optB88-vdW run on (110) Hf₂Au₃Cu surface in P4mm, tetragonal, 9.8-Å-thick slab (remark: doubtful: it includes the strain energy of another functional's geometry) finished: surface formation energy = 1.37 J m⁻²
r2SCAN+D3(BJ) run on (001) Sr₂Ga₃ surface in Cmcm, orthorhombic, 8.6-Å-thick slab finished: surface formation energy = 1.02 J m⁻²
DFT-r2SCAN run on δ-Pd₂Al₃, vanadium replacing Al (6-fold site), 1 in every 18 substituted finished: electronic density of states near the Fermi level (within about 0.4 eV) = 0.296 states/eV per atom, spin polarisation near the Fermi level = 15.00 %, highest spin moment of any atom = 2.111 μB
DFT-r2SCAN run on TaNbMoMn in P4mm, tetragonal, Fe replacing Mn (Fe_Mn), 1 in every 8 substituted finished: substitutional energy = 0.26 eV
PET-OMAD-S+D3(BJ) (machine-learned potential) run on GaAlSb₂ in I-42d, tetragonal (remark: without LO-TO splitting) finished: maximum zone-center phonon frequency (no LO-TO splitting) = 329 1/cm
vdW-DF2 run on Ta₂NbNi₃Al₆ in Cm, monoclinic, neutral Ta vacancy (V_Ta) (next to 7 Al, 5 Ni and 2 Ta), relative to the pure elements, supercell of 36 atoms (remark: doubtful: it includes the strain energy of another functional's geometry) finished: energy of formation = 0.45 eV
DFT-r2SCAN run on SrPtNiGa₂ in Cmme, orthorhombic, Cu replacing Ni (Cu_Ni), 1 in every 6 substituted finished: a-axis lattice constant = 6.148 Å, unit-cell parameter b = 6.149 Å, lattice parameter c = 9.974 Å, mean distance between the dopant and its 4 nearest neighbours = 2.457 Å, per-atom volume change ΔV/V0 = 0.507 %
DFT-r2SCAN run on Sc6Sn2N in Fm-3m, neutral Sn interstitial, 36-atom cell finished: electronic density of states near the Fermi level (within about 0.4 eV) = 0.970 states/eV per atom
DFT-HSE06 run on Ti3Pt in Pm-3n, Si substituting for Pt, 1 in 8 finished: electronic density of states near the Fermi level (within about 0.4 eV) = 0.759 states/eV per atom
DFT-r2SCAN run on (110) Ta₅VMo₄ surface in P4/mmm, tetragonal, 4.5-Å-thick slab finished: electron work function = 4.51 eV
DFT (LDA) run on vanadium(II) selenide in Cmcm, orthorhombic finished: highest spin moment of any atom = 2.106 μB
HISS run on Zr₃Ta₂C₅, film with its surfaces parallel to the (100) planes, film thickness ~14 Å, {211}-oriented with respect to the parent cubic axes, Cr in place of the outermost Ta finished: net magnetization = 0.14 Bohr magnetons per atom
DFT-PBEsol run on MgCd₂Y₄Ag in I4mm, tetragonal finished: calculated band gap = 0.00 eV
DFT-PBEsol run on tau-manganese aluminum in P4/mmm, tetragonal, Fe replacing Al (Fe_Al), 1 in every 16 substituted (remark: doubtful) finished: total spin magnetic moment of the cell = 38.57 μB
r2SCAN+rVV10 run on tin sesquiselenide in P-3m1, trigonal finished: calculated band gap = 0.00 eV
DFT-r2SCAN run on CsVCl₆ in C2/m, monoclinic (remark: doubtful) finished: hole conductivity effective mass (directional harmonic mean) = 2.041 mₑ
vdW-DF2 run on Pb₅S₂Se₂Te in Cm, monoclinic, Sn replacing Pb (Sn_Pb) (next to 3 S and 3 Se), 1 in every 15 substituted (remark: doubtful: it includes the strain energy of another functional's geometry) finished: substitutional energy = 0.36 eV
DFT-PBEsol run on MgLa2Zn3Al4 in P-4m2 finished: electronic density of states near the Fermi level (within about 0.4 eV) = 0.339 states/eV per atom
DFT-PBEsol run on Sc5Ag4Zn in P4/mmm, (110) surface, 7.2 Å film finished: electron work function = 3.68 eV
DFT-PBEsol run on GdPdBi in F-43m finished: net magnetization = 2.33 Bohr magnetons per atom
DFT (LDA) run on CuIn₅S₄Se₄ in P-42m, tetragonal, neutral In vacancy (V_In) (next to 2 S and 2 Se), relative to the pure elements, supercell of 28 atoms (remark: doubtful: it includes the strain energy of another functional's geometry) finished: energy of formation = 4.17 eV
DFT-PBEsol run on PdNiF6 in R-3, (10-10) surface, 5.7 Å film finished: E_vac − E_VBM = 7.85 eV
DFT (LDA) run on Sc6Zn5Sn in Cmmm, (010) surface, 7.1 Å film finished: electron work function = 3.95 eV
PET-OMat-S (machine-learned potential) run on Mg3Y in Pm-3m, neutral Mg vacancy, 32-atom cell, Y-rich finished: energy of formation = 1.21 eV